Computed values

When the (001) cubic PdIn surface (space group P213) (7.8 Å thick film) is calculated with r2SCAN, the calculated E_gap is 0.00 eV. In the lab, bulk PdIn (B2, Pm-3m) shows a band gap of 0 eV (a metal, no gap).
When a thin film exposing the (100) face of Pt2Pd3Zn2 (ca. 13 Å thick, in the ordered crystal's own setting) is calculated with PBEsol, the calculated E_gap is 0.00 eV.
When the (10-11) hexagonal tungsten dinitride surface (space group P6422) (11.9 Å thick film) is calculated with HISS, the calculated E_gap is 0.87 eV.
We ran M06-SX on Co4Si3Ge (space group Cm) and found that its calculated E_gap is 0.00 eV.
When cubic NaLi3Ca4Tl4Sn4 (space group P-43m) is calculated with PBEsol, the calculated E_gap is 0.00 eV.
We ran LDA on the (100) surface of Hf2CuGa2 (space group P4/mbm) (6.3 Å film) and found that its calculated E_gap is 0.00 eV.
We ran PBEsol on a thin film exposing the (010) face of Hf5TaC6 (slab thickness ca. 15 Å, Miller indices {110} referred to the underlying cubic lattice) and found that its calculated E_gap is 0.00 eV.
When the (0001) rhombohedral ZrTi2Ni9 surface (space group R-3m) (12.5 Å thick film) is calculated with HSE12s, the calculated E_gap is 0.00 eV.
When the (001) orthorhombic Ti3MoRh surface (space group Cmcm) (8.8 Å thick film) is calculated with HSE06, the calculated E_gap is 0.00 eV.
We ran HSE06 on Rh4CoGa5 (space group P4/mmm) and found that its calculated E_gap is 0.00 eV.
When the (010) surface of SbGaS2Te (space group Cc) (13.9 Å film) is calculated with HISS, the calculated E_gap is 1.84 eV.
When the (001) tetragonal Ni8Al surface (space group I4/mmm) (7.0 Å thick film) is calculated with HSE06, the calculated E_gap is 0.00 eV.
When the (100) surface of Nb3B4 (space group Immm) (7.8 Å film) is calculated with HSE06, the calculated E_gap is 0.00 eV. Measurements on bulk Nb3B4 (Immm) find a band gap of 0 eV (metallic, no gap).
We ran r²SCAN+D4 on the (100) tetragonal barium thioaluminate surface (space group I422) (11.5 Å thick film) and found that its calculated E_gap is 3.86 eV. In the lab, bulk BaAl2S4 (cubic, Pa-3) shows a band gap of 4.1 eV.
We ran PBEsol on monoclinic LuScH2O2Se2 (space group Pm) and found that its calculated E_gap is 1.48 eV.
We ran HSE06 on the (11-20) trigonal CaAlSiH surface (space group P3m1) (6.2 Å thick film) and found that its calculated E_gap is 0.89 eV.